An Au–Bi defect pair (AuSi–BiSi) in Si (charge +1, spin 3/2, about C3v symmetry, nucleus: Si with 4 Si at 2.35 to 2.36 Å, 5.69 Å from the atom with the most spin, mean of 3 alike) was studied in PBEsol on HSE06 geometries (remark: the ground state is unsure; not a gapped ground state in this method; the isotropic part lacks core polarization), where its A_iso(²⁹Si) equals -5.86 MHz and its anisotropic part b of the silicon-29 hyperfine interaction (where A∥ = a + 2b) equals -1.59 MHz.
The band of the bend of CH bonded to two C and Ir (mixed with the C-C stretch of CH bonded to two C and Ir; scissor of CH2 bonded to two C; the highest in wavenumber of 8 such; one mode per cell) at the reacting site after the step O-H* + Ir(EtCp)(cod) → O-Ir(cod)* + EtCpH (cod = 1,5-cyclooctadiene) on low-cristobalite SiO2(101) (single-silanol coverage: 4.9 nm⁻²) (cell area 1.6 nm²) was studied in rev-vdW-DF2 (remark: not checked against measurements; the product may have lower forms), where its surface-normal component of the infrared intensity per cell equals 0.1 km/mol.
Within r²SCAN, La-doped ferroelectric HfO2 (Pca21, 12.5% cation substitution, 3.12% of O sites vacant for charge compensation) with dopants filling adjacent (001) cation planes one after another (tetragonal-phase-mediated homogeneous ferroelectric switching, Hf28La4O62 supercell, zero external stress) (remark: not checked against measurements; the polar phase is strongly distorted; the tetragonal structure is no minimum here, so the path may pass by others) is found to have a switching barrier E_b of 107.2 meV per formula unit, an energy of the switched state relative to the initial state, with the dopant sites unchanged of 92.6 meV per formula unit and a ferroelectric polarization P_s along c, half of the total reversal 2P_s of 38.8 μC/cm².
Within ωB97M-V/SMD//B3LYP-D4, the second transition state in the aqueous cleavage of the B-O bond of B(OH)2-OSi(OH)3 (a cluster model of borosilicate glass) by water (2 further explicit waters, in pure water, associative path; at this point: 3 H transfers) is found to have a Wiberg bond index of the B–O bond to the leaving group of 0.57, a q_IAO(central B) of 0.89 e and an IAO charge on the leaving O of -0.84 e.